{"compound": "orthorhombic Ca₂Zn₄AlGa₃", "space_group": "No. 21", "method": "DFT-LDA", "computed band gap Eg [eV]": 0.0}
{"compound": "AgPAsN", "space_group": "I212121", "method": "hybrid DFT (HSE06)", "computed band gap Eg [eV]": 0.0}
{"compound": "monoclinic Zn₆S₅Te", "space_group": "No. 5", "method": "DFT (r2SCAN)", "cell volume per atom [Å^3/atom]": 21}
{"compound": "MgMnPt2N", "space_group": "P4/mmm", "method": "MACE-MPA-0 (machine-learned potential)", "remark": "not the ground state", "shear modulus (VRH average) [GPa]": 48.98, "E_VRH [GPa]": 131.7, "C11 [GPa]": 198.6, "C12 [GPa]": 101.8, "C13 [GPa]": 105.1, "C33 [GPa]": 262.6}